DFT results

DFT-r2SCAN gives the point defect Zn_{In} in Sc2InAlC [P4/mmm] (with 12.5% zinc) a lattice parameter along the a axis of 4.604 Å, a c-axis lattice parameter of 3.985 Å, a ⟨d⟩ from the doped site to its 12 NNs of 3.072 Å and a relative variation of the volume per atom of -0.683 %. r2SCAN+rVV10 predicts that the (010) surface of Zr2Ti3Ni2 [C2/m] (9.7 Å film) has a density of electronic states g(E) within roughly 0.2 eV on either side of the Fermi level of 1.178 states/eV per atom. HISS gives the (0001) surface of CoNi2Al4 [R-3m] (19.4 Å film) a work function Φ of 4.4 eV. DFT-r2SCAN predicts that the point defect Na_{Sr} (next to 6 Au and 12 Pd) in Sr2Pd5Au5 [Pmmm] (sublattice concentration 1/4) has a lattice parameter along the a axis of 4.492 Å, a lattice constant b of 5.498 Å, a c-axis lattice parameter of 9.572 Å, a ⟨d⟩ from the doped site to its 18 NNs of 3.398 Å and a relative variation of the volume per atom of -1.185 %. HSEsol+SOC gives the Pb6S5Te(110) surface [P2/m] (3.7 Å thick) (remark: doubtful: it includes the strain energy of another functional's geometry) a surface formation energy of 0.4 J m⁻². rVV10 gives Mg2VI6 [P-1] a calculated widest DOS gap near the Fermi level EF of 1.321 eV and a calculated gap between the highest occupied and lowest unoccupied levels of 1.321 eV. TPSS predicts that CsRbSr2Cl6 [Cmmm] has a calculated VBM–CBM gap of 5.5 eV. SevenNet-l3i5 (machine-learned potential) predicts that the point defect V_{As}^{0} in Ba5As2 [P-1] (arsenic-rich, 28 atoms/cell) has a formation energy E_f of 3.0 eV. WC gives the Zr4NiAg(101) surface [P4/mcc] (4.1 Å thick) (remark: doubtful: it includes the strain energy of another functional's geometry) a surface formation energy of 1.9 J m⁻². PET-MAD-S 1.6 (machine-learned potential) gives CuAgSb2S4 [Pmn21] a polycrystalline shear wave velocity of 1.910 km s⁻¹ and a Debye temperature (elastic) of 224.9 K. DFT-HSE06 gives the InAl2P2Sb(100) surface [Imm2] (12.3 Å thick) an electron affinity χ of 4.1 eV. DFT-HSE06 predicts that Cd2Hg2SeTe3 [Amm2] has a calculated widest DOS gap near the Fermi level EF of 0.461 eV and a calculated gap between the highest occupied and lowest unoccupied levels of 0.461 eV.